First-principles data

Compound	Space group	Case	Theory	Result
MgCN2	R-3m	+1% uniaxial strain along [0001]	r2SCAN	computed minimum direct band gap 5.274 eV
orthorhombic CsRbAu2O4	Amm2, #38	-	AM05	lowest ω_opt(Γ) (< 0 if imaginary) 44.43 cm⁻¹